Simulation summary

* α-cristobalite SiO2(101) with 4.9 single silanols per nm², surface O atom (bonded to H and Si, and to Ga of the adsorbate; 0.1 Å below the adsorbate-free surface's top heavy atom) beside the adsorbed product of the step O-GaMe2* + H2O → O-GaMe(OH)* + CH4 (earlier: GaMe3 binds at O-H and loses Me as CH4), coverage 0.61 per nm²: r²SCAN on r²SCAN+rVV10 geometries (remark: the product may have lower forms) Bader atomic charge q(O) in the electronic ground state -1.47 e, Bader charge of O with the core hole (hole charge included) -0.93 e
* wurtzite AlN (0001) film sandwiched between short-circuited NiO₂-terminated LaNiO₃(001) electrodes, 8 cation planes thick, cubic perovskite LaNiO3 strained to fit the film, single domain, at the interface that the polarization points away from: r²SCAN+rVV10 (remark: not checked against measurements; an electrode reconstructed; an interface reacted) areal density of N(film)–La(electrode) contacts 7.2 per nm², min. contact length (film N to electrode La) 2.63 Å, average length of interfacial contacts between N atoms of the film and La atoms of the electrode 2.90 Å, areal density of Al(film)–Ni(electrode) contacts 4.8 per nm², min. contact length (film Al to electrode Ni) 2.78 Å, average length of interfacial contacts between Al atoms of the film and Ni atoms of the electrode 2.83 Å
* hydroxyl-terminated α-Al₂O₃(0001) at a bridging OH coverage of 15.3 nm⁻², Cl atom (in Cl5Si2; bonded to Si; accepting an H bond from O; Cl-Si 2.10 Å; one of 2 alike) of the adsorbed product of the step O-H* + Si2Cl6 → O-Si(SiCl3)Cl2* + HCl (SiCl3 = trichlorosilyl), adsorbed at an areal density of 0.73/nm²: HSE06 ΔSCF on r²SCAN+rVV10 geometries (remark: its lab check passed, but had no case like this; the product may have lower forms) chlorine 2p3/2 ionisation energy referred to the adsorbate-free surface's vacuum level after calibration against a single measured line 203.30 eV
* wurtzite gallium nitride in P6₃mc, #186, (Ge(Ga) + P(N)) complex, q = +1: r2SCAN (remark: such values missed their lab check) initial-state EB(defective) − EB(pristine) for N 1s, averaged over 3 atoms 2.4 Å from the defect center 0.95 eV
* reaction Ni(PF3)* → Ni* + PF3* on Ni-terminated δ-Ni2Si(100) (axes b < a < c): rev-vdW-DF2 (remark: this method missed its lab check) activation barrier relative to the adsorbed reactant 0.66 eV
* amorphous Ga-Zn oxide (Ga:Zn = 2:1), H atom (neighbours Ga at 1.60 Å (which has 3 O), Zn at 1.92 Å (3 O); nearest O at 2.68 and 2.74 Å) at an O vacancy holding two H (charge +1; as two H on metals; the missing O was bonded to 2 Ga and 2 Zn; nearest metals Ga at 2.2 Å, Zn at 2.4 Å, Ga at 2.4 Å, Zn at 2.6 Å and Ga at 3.6 Å): HSE06 on r²SCAN geometries (remark: a learned potential made the glass; this form is never the stable one in HSE06) ¹H isotropic hyperfine coupling constant 0.1 MHz, A_min(¹H) (hyperfine principal value of smallest magnitude) -1.2 MHz, ¹H A-tensor principal value (middle by absolute value) -1.5 MHz, strongest principal hyperfine coupling to the hydrogen-1 nucleus 2.9 MHz
* an isolated pair of neutral N and Sr atoms, lowest electronic state found, relative to the separate atoms: scalar-relativistic Hartree-Fock (remark: not checked against measurements) interaction energy ΔE_int at 1.6 Å 4.207 eV, interaction energy ΔE_int at 1.8 Å 2.025 eV, interaction energy ΔE_int at 2 Å 0.486 eV
* disilicon dinitride oxide in Cmc2₁, #36, (N(O) + O(N)) complex, charge -2, atom: O with 3 Si at 1.76 to 2.27 Å, part of the defect: HSE06 ΔSCF on r²SCAN geometries (remark: such values missed their lab check) O 1s core-level binding energy shift from the defect-free crystal -3.94 eV